First-principles data

## monoclinic ordered PbS₀.₂Te₀.₈ (space group C2/m, #12), (1 0 0) surface, 12.9 Å film
GAM results
remark: doubtful: it includes the strain energy of another functional's geometry
γ_surf: 0.12 J/m2

## monoclinic AlCa₂F₈ (space group C2/m, #12), (1 0 0) surface, 4.4 Å film
HSE06 results
remark: doubtful: it includes the strain energy of another functional's geometry
γ_surf: 0.56 J/m2

## rhombohedral SnCdPb₂Se₄ (space group R3m, #160), (11-20) surface, 4.2 Å film
SG4 results
remark: doubtful: it includes the strain energy of another functional's geometry
γ_surf: 0.21 J/m2

## monoclinic La₃NTeSe (space group P2₁/m, #11), (1 1 0) surface, 3.8 Å film
LDA results
remark: doubtful: it includes the strain energy of another functional's geometry
γ_surf: 0.82 J/m2

## orthorhombic Ba₄P₂O (space group Cmce, #64), (1 1 0) surface, 9.7 Å film
r2SCAN results
γ_surf: 0.60 J/m2

## MgZrSb (space group I4/mmm), (001) surface, 7.4 Å film
HSE12s+SOC results
remark: doubtful: it includes the strain energy of another functional's geometry
γ_surf: 0.56 J/m2

## orthorhombic platinum silicide, (1 1 0) surface, 6.1 Å film
HSE06 results
remark: doubtful: it includes the strain energy of another functional's geometry
γ_surf: 1.62 J/m2

## tetragonal Ni₂Co₂Fe (space group I4mm, #107), (1 1 0) surface, 7.0 Å film
PBEsol results
γ_surf: 2.83 J/m2

## orthorhombic Bi₂Se₂Te (space group Immm, #71), (1 0 0) surface, 10.6 Å film
r2SCAN results
γ_surf: 0.42 J/m2

## rhombohedral Al₃Mo₂V₂ (space group R-3m, #166), (0001) surface, 12.3 Å film
AM05 results
remark: doubtful: it includes the strain energy of another functional's geometry
γ_surf: 2.28 J/m2

## tetragonal Cu₈CaAs₄ (space group I4/m, #87), (1 0 1) surface, 3.6 Å film
r2SCAN results
γ_surf: 0.92 J/m2

## tetragonal ZnAg₄Pd₅ (space group P4/mmm, #123), (1 1 0) surface, 8.0 Å film
HSE06 results
remark: doubtful: it includes the strain energy of another functional's geometry
γ_surf: 1.15 J/m2

## AcZnPO (space group P4/nmm), (100) surface, 10.2 Å film
PBEsol+U results
remark: doubtful: it includes the strain energy of another functional's geometry
γ_surf: 0.95 J/m2

## AuGaS2 (space group R-3m), (11-20) surface, 7.2 Å film
SevenNet-0 (machine-learned potential) results
γ_surf: 0.07 J/m2

## monoclinic Ti₂Te₃ (space group C2/m, #12), (1 0 0) surface, 12.0 Å film
r2SCAN+SOC results
remark: doubtful: it includes the strain energy of another functional's geometry
γ_surf: 0.12 J/m2

## Fr3IrF6 (space group Fm-3m), (110) surface, 10.2 Å film
r2SCAN results
γ_surf: 0.28 J/m2

## tetragonal Ga₅PAs₂Sb₂ (space group I-4m2, #119), (1 0 0) surface, 4.1 Å film
PBEsol results
γ_surf: 0.52 J/m2

## orthorhombic In₂ScN₃ (space group Immm, #71), (0 1 0) surface, 7.0 Å film
SCAN+rVV10 results
remark: doubtful: it includes the strain energy of another functional's geometry
γ_surf: 1.18 J/m2

## La4Pd2Ag5 (space group P2/m), (100) surface, 14.8 Å film
r2SCAN results
γ_surf: 0.88 J/m2

## cubic AlNiP (space group F-43m, #216), (1 1 0) surface, 15.4 Å film
PBEsol results
γ_surf: 1.24 J/m2

## Y2Cu2Ga (space group Immm), (100) surface, 4.1 Å film
PBEsol results
γ_surf: 1.41 J/m2

## hexagonal HfPo (space group P6₃/mmc, #194), (10-10) surface, 9.6 Å film
HSEsol results
remark: doubtful: it includes the strain energy of another functional's geometry
γ_surf: 0.58 J/m2

## monoclinic Al₅NAs₄ (space group Cm, #8), (0 1 0) surface, 3.8 Å film
HSE06 results
γ_surf: 0.53 J/m2

## SrCa3Ge2 (space group Pmc21), (110) surface, 4.3 Å film
r2SCAN+rVV10 results
γ_surf: 0.85 J/m2